First-principles data

When magnesium perchlorate (space group P2_1/c) is calculated with DFT (r2SCAN), the theoretical energy gap is 6.55 eV.
We ran DFT (r2SCAN) on GdZrCo4B4 (space group P4/mmm) and found that its theoretical energy gap is 0.00 eV.
When Ba6ThO8 (space group Fm-3m) is calculated with hybrid DFT (HSE06), the theoretical energy gap is 4.07 eV.
We ran DFT (r2SCAN) on ordered HgTe0.2Se0.8 (space group I-4) and found that its theoretical energy gap is 0.00 eV.
When SrYScTe4 (space group P2/m) is calculated with hybrid DFT (HSE06), the theoretical energy gap is 1.08 eV.
We ran hybrid DFT (HSE06) on BaY2Te4 (space group Pnma) and found that its theoretical energy gap is 1.47 eV.
We ran DFT (r2SCAN) on elpasolite Cs2NaScF6 (space group Fm-3m) and found that its theoretical energy gap is 7.68 eV.
When Ba2HfO4 (space group I4/mmm) is calculated with r²SCAN0, the theoretical energy gap is 5.82 eV.
When Sc5CN4 (space group I4/m) is calculated with DFT (r2SCAN), the theoretical energy gap is 0.00 eV.
When Gd2ICl5 (space group Pm) is calculated with hybrid DFT (HSE06), the theoretical energy gap is 3.53 eV.
We ran hybrid DFT (HSE06) on InAlTe3 (space group Cc) and found that its theoretical energy gap is 1.60 eV.
When Be2Ge2AsP3 (space group C2) is calculated with hybrid DFT (HSE06), the theoretical energy gap is 1.48 eV.
We ran hybrid DFT (HSE06) on NaReO4 (space group I41/a) and found that its theoretical energy gap is 5.14 eV.
In the lab, Ca3N2 (α, anti-bixbyite, Ia-3) shows a band gap of 1.55 eV. We ran rev-vdW-DF2 on β-calcium nitride and found that its theoretical energy gap is 0.83 eV.
We ran hybrid DFT (HSE06) on CaBe2P2 (space group P-3m1) and found that its theoretical energy gap is 1.38 eV.
We ran hybrid DFT (HSE06) on Sc3In5O12 (space group Ia-3d) and found that its theoretical energy gap is 3.30 eV.